Computed values

We ran r2SCAN meta-GGA on an O atom (bonded to 3 Ga; 3.64 Å from the defect) at interstitial H (charge -1; as H on metal; nearest metals Zn at 1.6 Å, Zn at 2.0 Å, Zn at 3.2 Å, Ga at 3.2 Å and Zn at 3.5 Å) in a-GaZnO (Ga:Zn = 1:1) (remark: not checked against measurements; a learned potential made the glass; usually not the lowest form at this charge; without the cell's charged background, about 0.2 eV higher per unit of positive charge; with the core hole its sign may differ) and found that its initial-state oxygen 1s core-electron binding energy minus its mean value in the film without defects is 0.08 eV and its initial-state O 1s core-level binding energy shift relative to the same atom in the defect-free structure is 0.06 eV.

When an O atom (bonded to 2 In and 2 Zn; 3.72 Å from the defect) at interstitial H (charge -1; as a hydroxyl; nearest metals In at 2.4 Å, In at 2.7 Å, In at 2.8 Å, In at 2.8 Å and Zn at 3.2 Å) in a-InZnO (In:Zn = 5:1) is calculated with r2SCAN meta-GGA (remark: not checked against measurements; a learned potential made the glass; it may ionize in a larger cell; metals trap two of the electrons, and in HSE06 such forms are almost never as stable as charge +1; includes a lasting rearrangement of the glass; without the cell's charged background, about 0.2 eV higher per unit of positive charge; with the core hole its sign may differ), the initial-state oxygen 1s core-electron binding energy minus its mean value in the film without defects is 0.29 eV and the initial-state O 1s core-level binding energy shift relative to the same atom in the defect-free structure is -0.23 eV.

We ran r2SCAN meta-GGA on an O atom (bonded to 1 Ga and 2 Zn; 2.73 Å from the defect) at interstitial H (charge +1; as a hydroxyl; nearest metals Zn at 2.5 Å, Ga at 2.5 Å, Zn at 2.5 Å, Zn at 2.6 Å and Zn at 2.7 Å) in a-GaZnO (Ga:Zn = 1:5) (remark: not checked against measurements; a learned potential made the glass; without the cell's charged background, about 0.2 eV higher per unit of positive charge; with the core hole its sign may differ) and found that its initial-state oxygen 1s core-electron binding energy minus its mean value in the film without defects is -0.53 eV and its initial-state O 1s core-level binding energy shift relative to the same atom in the defect-free structure is -0.12 eV.

When an O atom (neighbours In at 2.11 Å (which has 4 O), In at 2.18 Å (6 O), In at 2.19 Å (5 O), In at 2.23 Å (5 O); 2.67 Å from the defect) at an O vacancy holding one H (charge -1; as H on metal; the missing O was bonded to 3 In; nearest metals In at 1.7 Å, In at 1.9 Å, In at 2.2 Å, In at 3.3 Å and In at 3.7 Å) in amorphous In-Zn oxide (In:Zn = 2:1) is calculated with r2SCAN meta-GGA (remark: not checked against measurements; a learned potential made the glass; it may ionize in a larger cell; metals trap two of the electrons, and in HSE06 such forms are almost never as stable as charge +1; without the cell's charged background, about 0.2 eV higher per unit of positive charge; with the core hole its sign may differ), the initial-state oxygen 1s core-electron binding energy minus its mean value in the film without defects is 0.19 eV and the initial-state O 1s core-level binding energy shift relative to the same atom in the defect-free structure is -0.29 eV.

We ran r2SCAN meta-GGA on an O atom (bonded to 3 In and 1 Zn; 3.60 Å from the defect) at an O vacancy (charge 0; the missing O was bonded to 2 Ga and 1 Zn; nearest metals Ga at 1.5 Å, Ga at 1.7 Å, Zn at 2.1 Å, Ga at 3.2 Å and In at 3.5 Å) in non-crystalline In–Ga–Zn oxide with [In]:[Ga]:[Zn] = 10:1:1 (remark: not checked against measurements; a learned potential made the glass; it may ionize in a larger cell; with the core hole its sign may differ) and found that its initial-state oxygen 1s core-electron binding energy minus its mean value in the film without defects is 0.40 eV and its initial-state O 1s core-level binding energy shift relative to the same atom in the defect-free structure is 0.00 eV.

We ran r2SCAN meta-GGA on an O atom (bonded to 1 Ga and 2 Zn; 2.98 Å from the defect) (the lower in shift of 2 such) at an O vacancy with one H 4.0 Å away (charge -1; as H on metal; the missing O was bonded to 1 Ga and 2 Zn; the metals nearest to the vacant site are Zn at 1.4 Å, Zn at 1.7 Å, Ga at 2.1 Å, Ga at 3.1 Å and Zn at 3.2 Å) in a-GaZnO (Ga:Zn = 1:2) (remark: not checked against measurements; a learned potential made the glass; metals trap two of the electrons, and in HSE06 such forms are almost never as stable as charge +1; without the cell's charged background, about 0.2 eV higher per unit of positive charge; with the core hole its sign may differ) and found that its initial-state oxygen 1s core-electron binding energy minus its mean value in the film without defects is -0.19 eV and its initial-state O 1s core-level binding energy shift relative to the same atom in the defect-free structure is 0.03 eV.

We ran r2SCAN meta-GGA on an O atom (neighbours Ga at 1.85 Å (which has 4 O), Ga at 1.93 Å (3 O), Zn at 2.08 Å (4 O); 3.7 Å from the defect) at an O vacancy holding one H (charge -1; as H on metal; the missing O was bonded to 2 Ga and 1 Zn; nearest metals Ga at 1.8 Å, Ga at 1.9 Å, Ga at 3.1 Å, Ga at 3.1 Å and Zn at 3.3 Å) in amorphous Ga-Zn oxide (Ga:Zn = 2:1) (remark: not checked against measurements; a learned potential made the glass; metals trap two of the electrons; without the cell's charged background, about 0.2 eV higher per unit of positive charge; with the core hole its sign may differ) and found that its initial-state oxygen 1s core-electron binding energy minus its mean value in the film without defects is 0.18 eV and its initial-state O 1s core-level binding energy shift relative to the same atom in the defect-free structure is 0.83 eV.

When an O atom (bonded to 2 In and 2 Zn; 3.60 Å from the defect) at an O vacancy (charge 0; the missing O was bonded to 1 In, 1 Ga and 2 Zn; nearest metals Ga at 1.3 Å, Zn at 1.8 Å, Zn at 1.9 Å, In at 2.4 Å and In at 3.3 Å) in non-crystalline In–Ga–Zn oxide with [In]:[Ga]:[Zn] = 2:3:1 is calculated with r2SCAN meta-GGA (remark: not checked against measurements; a learned potential made the glass; with the core hole its sign may differ), the initial-state oxygen 1s core-electron binding energy minus its mean value in the film without defects is -0.32 eV and the initial-state O 1s core-level binding energy shift relative to the same atom in the defect-free structure is 0.03 eV.